amorphous SiO2 with 4.1 Si-CH3 per nm², Cl atom (bonded to Zr; Cl-Zr 2.41 Å; one of 2 alike) of intact adsorbed ZrCl4, coverage 0.69 per nm² by r2SCAN+rVV10 (remark: one small patch, and a learned potential made the glass; at best metastable, as a reacted form is lower) -> height above the topmost non-hydrogen atom of the adsorbate-free surface 0.1 angstrom